SrSn3Ti4O12 [#38], -1% axial strain in the [010] direction by PBEsol → V/N 13 A^3/atom
Ga2SeTe2 [#44] by PBEsol (remark: doubtful) → static dielectric constant 14
Ta2Re2S3Te5 [#156] by HSE06 (remark: doubtful) → largest single-site spin moment (m_max) 0.910 μ_B
LaSO [Cmce], -3.6% biaxial strain in the (010) plane by PBEsol+D3(BJ) → electron band mass 0.61 m₀
Hg5SnSe5Te [#25] by r2SCAN → ΔEf -0.2 eV per atom
KCO2H [#63], (100) biaxial strain, ε = -1% by AM05 → reciprocal of the direction-averaged inverse hole effective mass 2.832 m₀
TiNi2Pt [#123], (001) biaxial strain, ε = +1.5% by PBEsol (remark: doubtful: the average over energy may be far from the value at the Fermi level itself, and can even change the other way) → density of states within about 0.2 eV of the Fermi energy 0.445 states/eV per atom
MnFe5Co6 [#65] by PBEsol+DMFT → calculated band gap Eg 0.0 eV
Sb2CrO2S3 [#139], magnetic ordering: ferromagnetic by PBEsol → ΔEf -0.7 eV per atom
Zr2Ir3CuSi4 [P-4m2] by HSEsol → calculated band gap Eg 0.0 eV
HfSn2S6 [C2/m] by LMBJ → electron band mass 0.88 m₀
RuMn2Al3 [#123] by r2SCAN+SOC → density of states within about 0.2 eV of the Fermi energy 0.565 states/eV per atom, largest single-site spin moment (m_max) 2.910 μ_B, max. abs. orbital moment on a single atom 0.023 μ_B